DFT results

[r²SCAN] Ge (germanium) (P3̄m1, No. 164), point defect Cr_Ge, 1 of 36 replaced (remark: doubtful): substitution energy = 1.71 eV
[HSE06] SrMgTiPt2 (I-4m2), Cd substituting for Mg, 1 in 5 (remark: doubtful: it includes the strain energy of another functional's geometry): substitution energy = 0.73 eV
[r²SCAN] ordered WSe₀.₅Te₁.₅ (P3̄m1, No. 164), point defect P_Se, 1 of 8 replaced (remark: doubtful: it includes the strain energy of another functional's geometry): substitution energy = 1.11 eV
[HSE06] NaAuI₄O₁₂ (P1, No. 1), point defect W_I (site 2 of 4), 1 of 8 replaced (remark: doubtful: two programs disagree under PBEsol): substitution energy = -6.03 eV
[GAM] La₂Ni₄GeP₃ (Cmm2, No. 35), point defect As_P (site 3 of 3), 1 of 9 replaced (remark: doubtful: it includes the strain energy of another functional's geometry): substitution energy = 0.34 eV
[TM] Sn₃O₄ (tritin tetraoxide) (P2₁/c, No. 14), point defect Fe_Sn (3-fold site), 1 of 12 replaced (remark: doubtful: it includes the strain energy of another functional's geometry): substitution energy = 2.07 eV
[PET-OMat-S (machine-learned potential)] SrCu₃Si₂ (P6₃/mmc, No. 194), point defect As_Si, 1 of 12 replaced: substitution energy = -0.36 eV
[r²SCAN] L12 TiRh₃, point defect Au_Rh, 1 of 24 replaced: substitution energy = 0.27 eV
[GGA-PBEsol] Zr2Al3 (Fdd2), Ti substituting for Zr, 1 in 12: substitution energy = 0.53 eV
[r²SCAN+SOC] MgLa₂Zn₄In₃ (C222, No. 21), point defect Pb_In (4-fold site), 1 of 9 replaced (remark: doubtful: it includes the strain energy of another functional's geometry): substitution energy = 0.22 eV
[PET-MAD-S 1.6 (machine-learned potential)] Pd3Pb2Se2 (R-3m), Sn substituting for Pb (6-fold site), 1 in 8: substitution energy = 0.12 eV
[AM05] CuHgSeBr (Pmma, No. 51), point defect In_Hg (site 2 of 2), 1 of 8 replaced (remark: doubtful: it includes the strain energy of another functional's geometry): substitution energy = 0.08 eV
[r²SCAN-L] RhSi3As2 (P1), Pd substituting for Rh (site 2 of 2), 1 in 6 (remark: doubtful: it includes the strain energy of another functional's geometry): substitution energy = 1.00 eV
[LDA] Ni₂B (dinickel boride) (I4/mcm, No. 140), point defect Mn_Ni, 1 of 16 replaced (remark: doubtful: it includes the strain energy of another functional's geometry): substitution energy = 0.62 eV
[SevenNet-0 (machine-learned potential)] Mg₈LaZn₄ (I4/mmm, No. 139), point defect Al_Zn (site 1 of 2), 1 of 16 replaced: substitution energy = 0.06 eV
[SCAN] Hf₂Ti₂CN₃ (P4/mmm, No. 123), point defect Si_C, 1 of 4 replaced (remark: doubtful: it includes the strain energy of another functional's geometry): substitution energy = 4.02 eV
[GGA-PBEsol] ordered MgS₀.₂₅Te₀.₇₅ (Pmn2₁, No. 31), point defect Br_S, 1 of 4 replaced: substitution energy = 1.94 eV
[GGA-PBEsol] ordered Ta₀.₅Nb₀.₅SiP (P4mm, No. 99), point defect As_P (next to 4 Nb, 4 P and 1 Ta), 1 of 16 replaced: substitution energy = 0.41 eV
[SevenNet-l3i5 (machine-learned potential)] Ag2ZnSnS4 (I-42m), O substituting for S, 1 in 16: substitution energy = -0.72 eV
[r²SCAN] ordered In₀.₇₅Al₀.₂₅P₀.₂₅As₀.₇₅ (Pm, No. 6), point defect Pb_Al, 1 of 4 replaced (remark: doubtful): substitution energy = 1.68 eV
[OFR2] wurtz-kesterite Ag₂ZnSiS₄, point defect Cl_S (site 2 of 4), 1 of 16 replaced (remark: doubtful: it includes the strain energy of another functional's geometry): substitution energy = 1.61 eV
[HSE06] Hf₃Ni₂Si₄ (C2/m, No. 12), point defect Ge_Si (3-fold site), 1 of 12 replaced: substitution energy = 0.57 eV
[r²SCAN] HfZrC (P3m1), N substituting for C, 1 in 9: substitution energy = -1.86 eV
[r²SCAN+SOC] Mg₂AuIn (P4/mmm, No. 123), point defect Pb_In, 1 of 8 replaced: substitution energy = 0.29 eV
[SevenNet-l3i5 (machine-learned potential)] delta3-molybdenum mononitride, point defect Cr_Mo (site 1 of 2), 1 of 16 replaced: substitution energy = -0.01 eV
[r²SCAN] BaPd₆Si₄ (P6̄m2, No. 187), point defect In_Si (8-fold site), 1 of 12 replaced: substitution energy = 0.31 eV
[GGA-PBEsol] ordered YSe₀.₇₅S₀.₂₅ (Pm3̄m, No. 221), point defect Bi_Y (next to 6 Se), 1 of 16 replaced: substitution energy = 4.13 eV
[optB88-vdW] D019 Ti₃In (P6₃/mmc, No. 194), point defect Cd_In, 1 of 6 replaced (remark: doubtful: it includes the strain energy of another functional's geometry): substitution energy = 0.71 eV
[vdW-DF-C09] Sr4Mg3 (Cmmm), Li substituting for Mg, 1 in 12 (remark: doubtful: it includes the strain energy of another functional's geometry): substitution energy = 0.16 eV
[GGA-PBEsol] SnPSe3 (Pc), Si substituting for P (site 1 of 2), 1 in 8: substitution energy = -0.35 eV
[AM05] Rh₂Cu (P3̄m1, No. 164), point defect Zn_Cu, 1 of 9 replaced (remark: doubtful: it includes the strain energy of another functional's geometry): substitution energy = -0.73 eV
[GGA-PBEsol] Ba2CdPoO6 (Fm-3m), N substituting for O, 1 in 24: substitution energy = 4.95 eV